Simulation summary

[HSE06] VRh3 in Pm-3m, (111) surface, 6.5 Å film: average DOS within approximately ±0.2 eV of the Fermi level = 0.753 states/eV per atom
[SOGGA] Zn5SSe2Te2(010) in Cm, monoclinic, 8.2 Å film: IP = 5.4 eV
[r2SCAN+SOC] IrPt11Ag4 in Ama2, orthorhombic, far pair (remark: doubtful: it includes the strain energy of another functional's geometry): E_int of the pair (< 0 for attraction) = -0.012 eV
[PET-OMat-S (machine-learned potential)] Hf2ZrSiC4 in P3m1, trigonal: lowest zone-centre optic mode frequency (negative when imaginary) = 58.59 1/cm